{"compound": "Al(CH3)ClF adsorbed on the Al-terminated Al3Ti(110) surface", "method": "detailed balance with unit sticking on optB88-vdW//rev-vdW-DF2", "remark": "the same calculation in rev-vdW-DF2 missed its lab check on binding energies", "log10(k_des/s⁻¹) at 200 °C": -1.2, "log10(k_des/s⁻¹) at 300 °C": 2.0, "log10(k_des/s⁻¹) at 400 °C": 4.2}
{"compound": "SiCl2N(C(CH3)(NCH(CH3)2))(CH(CH3)2)* decomposition to SiCl2* and iPr-amd* on NiSi(111) with Ni/Si termination", "system": "iPr-amd: N,N'-diisopropylacetamidinate", "method": "optB88-vdW//rev-vdW-DF2", "remark": "the same calculation in rev-vdW-DF2 missed its lab check", "transition-state energy relative to the adsorbed reactant [eV]": 0.99}
{"compound": "vacuum-separated ZrO2 (001) slab containing 3 cation planes and constructed from the non-centrosymmetric orthorhombic structure (space group Pca2_1)", "system": "bare slab, polar direction along c, face labels follow the polarization of the bulk-truncated structure", "method": "r²SCAN+rVV10", "remark": "not checked against measurements; the film left that phase as it relaxed, and what it became depends on the search", "surface excess stress per side of the slab, parallel to the 5.06 Å cell axis (negative if compressive) [N/m]": 0.54, "excess in-plane normal force per unit width per face perpendicular to the 5.06 Å cell edge (positive in tension) [N/m]": 2.50, "magnitude of the shear component of the excess stress per face along the 5.06 Å axis [N/m]": 0.05}
{"compound": "amorphous InGaZnO4 of low density (5.24 g/cm³)", "system": "Zn atom (neighbours O at 1.92, 1.95 and 2.01 Å; H at 1.79 Å; nearest metal Zn at 2.80 Å; 1.79 Å from the defect) at an O vacancy holding one H (charge +1; as H on metal; the missing O was bonded to 1 In, 1 Ga and 1 Zn; nearest metals Zn at 1.8 Å, In at 2.0 Å, Ga at 2.8 Å, Zn at 3.0 Å and Zn at 3.3 Å)", "method": "HSE06 on r²SCAN geometries", "remark": "such values missed their lab check; a learned potential made the glass; the structure isn't a minimum in HSE06", "⁶⁷Zn quadrupolar coupling constant C_Q [MHz]": 17.6, "asymmetry parameter of the nuclear quadrupole interaction": 0.60}
{"compound": "Br⁻ + ZrCl2Br⁺ ion-pair channel of gas-phase ZrCl2Br2 under electron impact", "method": "ωB97M-V//ωB97X-D3(BJ)", "remark": "not checked against measurements", "thermodynamic energy threshold E_thr at 0 K [eV]": 8.69}
{"compound": "SiO2 (amorphous)", "system": "one HF molecule", "method": "transition-state theory on r²SCAN+rVV10", "remark": "not checked against measurements; a learned potential made the glass; uncertain by an order of magnitude or more; a real film may be far more permeable; in some cells a lower path may be missing, or one of the path's saddles is unconfirmed, so the barrier may be too low", "base-10 logarithm of the dilute-gas permeability P in mol/(m s Pa) at 200 °C, median across 5 cells": -15.2, "base-10 logarithm of the dilute-gas permeability P in mol/(m s Pa) at 400 °C, median across 5 cells": -15.1, "base-10 logarithm of the dilute-gas permeability P in mol/(m s Pa) at 900 °C, median across 5 cells": -14.9}
{"compound": "the aqueous equilibrium [WO2(OH)2(H2O)2] + C4H6O6 ⇌ [WO(C4H4O6)(OH)2(H2O)] + 2 H2O", "system": "ligand, in any protonation state: L-tartrate", "method": "DLPNO-CCSD(T)/CBS//B3LYP-D4 plus ωB97M-V/SMD solvation with no outer waters", "remark": "not checked against measurements, and ωB97M-V/SMD's mean absolute error on binding constants is 8.1 log units", "decimal logarithm of the equilibrium constant K at 25 °C": 2.5}
{"compound": "amorphous In-Ga-Zn oxide (In:Ga:Zn = 4:1:1)", "system": "In atom (bonded to 5 O; 3.19 Å from the defect) at interstitial H (charge -1; as H on metal; nearest metals In at 1.8 Å, In at 2.0 Å, In at 2.4 Å, In at 3.2 Å and In at 3.6 Å)", "method": "HSE06 on r²SCAN geometries", "remark": "such values missed their lab check, which had only other elements; a learned potential made the glass; the structure isn't a minimum in HSE06; usually not the lowest form at this charge; includes a lasting rearrangement of the glass", "nuclear quadrupole interaction constant C_Q(¹¹⁵In) [MHz]": 246}
{"compound": "a shorted capacitor of tetragonal (P4mm) PbTiO3 (001) between RuO2-ended SrRuO3(001) electrodes", "system": "13 cation planes thick, ending in PbO, cubic perovskite SrRuO3 strained to fit the film, abrupt single-domain model, planes counted from the interface that the polarization points away from", "method": "r²SCAN+rVV10", "remark": "not checked against measurements", "cation ⟨q_Bader⟩ in cation layer 13 [e]": 1.44}
{"compound": "first transition state in the aqueous oxidation of the Si-C bond of Si(OSiH3)3-CH3 (a cluster model of a low-k organosilicate) by H2O2", "system": "3 further explicit waters, etchant at 1 mol/L, multistep oxidation; at this point: Si-O forms and 2 H transfers", "method": "ωB97M-V/SMD//B3LYP-D4", "Si-C Wiberg bond order (bond to the leaving group)": 0.78, "net atomic charge of the silicon centre from intrinsic atomic orbitals [e]": 1.75, "net atomic charge of the leaving C from IAO population analysis [e]": -0.90, "Wiberg bond order of the Si–O bond being formed": 0.40}
{"compound": "non-crystalline In–Ga–Zn oxide with [In]:[Ga]:[Zn] = 3:2:1", "system": "In atom (with a share of the trapped electrons; neighbours O at 2.21, 2.25, 2.33 and 2.35 Å; nearest metal Ga at 3.17 Å; 1.75 Å from the defect) at an O vacancy (charge 0; the missing O was bonded to 2 In and 1 Ga; nearest metals In at 1.8 Å, In at 2.3 Å, Ga at 2.6 Å, Ga at 3.0 Å and Ga at 3.3 Å)", "method": "r²SCAN ΔSCF", "remark": "not checked against measurements; a learned potential made the glass; it may ionize in a larger cell", "In 3d XPS binding energy shift vs. the mean over In atoms in the defect-free film [eV]": -1.03}
{"compound": "MoI2 adsorbed on Mo(321)", "method": "optB88-vdW//rev-vdW-DF2", "remark": "the same calculation in rev-vdW-DF2 missed its lab check; some starts fell apart, so it may be short-lived", "E_f [reference phases: Mo(s), HI(g), H2(g)] [eV]": -4.99}
{"compound": "beta-ZrF4 (100)", "system": "reaction Zr(acac)3* + F* → Zr vacancy + ZrF(acac)3(g) at a top Zr atom (originally bonded to 6 F), 1.54 nm² surface cell", "method": "ωB97M-V//r²SCAN+rVV10", "remark": "not checked against measurements; a state may be metastable; crowded by its periodic images", "etch product desorption energy [eV]": 4.64}
{"compound": "gaseous MoCl(NCMe)⁻", "system": "quintet, anion of: (acetonitrile)chloromolybdenum", "method": "ωB97X-D3(BJ)", "d(Mo–Cl) [Å]": 2.446, "d(Mo–N) [Å]": 1.986, "angle Cl-Mo-N [deg]": 179}
{"compound": "gas-phase reaction SiH3(NHiPr) → SiH3 + NHiPr", "method": "PBE0-D3(BJ)", "Si-N bond length to the leaving ligand in the reactant [Å]": 1.714, "Wiberg-Mayer bond order to the leaving group (total)": 0.91, "inverse compliance constant of the breaking bond [N/m]": 410, "Bader fragment charge of the leaving ligand before dissociation [e]": -0.77, "electronic dissociation energy to frozen fragments [kJ mol⁻¹]": 409}
{"compound": "gaseous CuCp⁻", "system": "doublet, anion of: (cyclopentadienyl)copper", "method": "ωB97X-D3(BJ)", "remark": "a structure keeps a stray imaginary mode", "Hirshfeld charge on Cu [e]": -0.21, "charge on the Cp moiety from Hirshfeld population analysis [e]": -0.79, "Hirshfeld spin on Cu": 0.87, "Hirshfeld spin density on the cyclopentadienyl ligand": 0.13}
{"compound": "decomposition of chemisorbed or physisorbed HCO to surface-bound CH and O on Al/Co-terminated CoAl(110)", "method": "rev-vdW-DF2", "remark": "this method missed its lab check", "transition-state energy relative to the adsorbed reactant [eV]": 0.47}
{"compound": "a-Ga2O3", "system": "Ga atom (bonded to 5 O; 3.72 Å from the defect) at interstitial H (charge -1; as H on metal; nearest metals Ga at 1.5 Å, Ga at 2.9 Å, Ga at 2.9 Å, Ga at 3.0 Å and Ga at 3.0 Å)", "method": "r²SCAN", "remark": "such values missed their lab check; a learned potential made the glass; usually not the lowest form at this charge; includes a lasting rearrangement of the glass", "C_Q (e²qQ/h) of ⁷¹Ga [MHz]": 13.0, "asymmetry parameter of the nuclear quadrupole interaction": 0.49}
{"compound": "monoclinic As2Se3", "space_group": "P2_1/c, #14", "system": "point defect Ru_As, 4e site, 3-fold Se coordination, ⟨d⟩ = 2.42 Å", "method": "HSE06", "remark": "this charge state isn't settled", "shortest Ru–Se bond length, q = +1 [Å]": 2.31, "Ru dopant offset from the lattice site at q = +1 [Å]": 0.33, "shortest Ru–Se bond length, q = 0 [Å]": 2.33, "Ru dopant offset from the lattice site at q = 0 [Å]": 0.32, "shortest Ru–Se bond length, q = -1 [Å]": 2.39, "Ru dopant offset from the lattice site at q = -1 [Å]": 0.47}
{"compound": "otherwise bare amorphous HfO2 slab carrying 15.1 adsorbed HF per nm²", "system": "1.20 nm² surface cell", "method": "r²SCAN+rVV10", "remark": "a rebuilt layer, which a real surface needn't reach; one patch of a glass that a learned potential made", "back bonds broken per computational cell": 16}
{"compound": "S substituting for Ni at the metastable form of the coincidence interface of Si-terminated NiSi2(111) with O-terminated α-quartz SiO2(0001)", "system": "0.88 nm² of interface per solute atom, surface cell ratio 7:4, relative rotation 19.1°, residual SiO2 strain 2.4% / 2.4%", "method": "r²SCAN", "remark": "not checked against measurements; an idealized interface, with no sites tried inside the SiO2; the partner has distorted; the clean interface may be only metastable; the fracture surfaces are metastable; the conductor would break within itself first; the bare oxygen-rich face may have a lower form", "E_seg^FS, substitutional solute from bulk NiSi2 to the NiSi2 fracture surface (negative = bound) [eV]": -5.78}
{"compound": "dissociation of adsorbed COOH into adsorbed CO and OH on the Si-terminated (112) surface of tetragonal MoSi2", "method": "optB88-vdW//rev-vdW-DF2", "remark": "not checked against measurements", "energy change of the surface reaction, each species adsorbed on its own [eV]": -0.89}
{"compound": "NH2/NH-terminated β-Si3N4(0001) (6.0 NH2/nm², 6.0 NH/nm²)", "system": "etch step (*N)2SiF2 + MeOH(g) → (*N)SiF2(OCH3) + *NH (MeOH breaking the Si-N back bond; once the site has reacted with 1 HF; the site also has a dative bond to *NH2), 1.50 nm² surface cell", "method": "r²SCAN+rVV10", "remark": "other bonds change too", "change in outward dipole moment per cell from the initial surface to the adsorbed products [e Å]": 0.11}
{"compound": "HfO2-on-GaN heterostructure with (0001) substrate orientation", "system": "Hf atom (bonded to 6 O at 2.00 to 2.20 Å; 1.9 Å into the amorphous HfO2 from the interface at the Ga face (0001) of GaN) in a stack", "method": "PBEsol ΔSCF on HSE06 geometries", "remark": "atoms' shifts narrowly missed their lab check; one small model of the interface; the frozen core made Hf's shifts 21% too large in test molecules", "EB − ⟨EB⟩ for Hf 4f (average taken inside the amorphous HfO2) [eV]": -0.03, "initial-state contribution to the Hf 4f core-level shift relative to the mean line inside the amorphous HfO2 [eV]": -0.11, "screening contribution to the Hf 4f binding energy shift relative to the average in the amorphous HfO2 interior [eV]": 0.08}